MoS2, S primary knock-on atom (PKA), 2H polytype, bonded to 3 Mo, 150-atom cell at 0 K, at r2SCAN+rVV10's lattice, kicked along [-1 0.24 0.76 0.03], 38° from pointing at a bonded neighbour, on a line that passes 0.9 Å from the S atom 3.0 Å ahead, one trajectory after a recoil of 18.8 eV
functional: r²SCAN
remark: not checked against measurements
energy stored in the relaxed damage: 6.01 eV

AlSb (space group F-43m, #216), Al primary knock-on atom (PKA), bonded to 4 Sb, 144-atom cell at 0 K, kicked along [-1 1 0.2], 43° from pointing at a bonded neighbour, on a line that passes 0.6 Å from the Al atom 4.3 Å ahead, one trajectory after a recoil of 9.95 eV
functional: PBEsol on r2SCAN geometries
remark: not checked against measurements
energy stored in the relaxed damage: 3.81 eV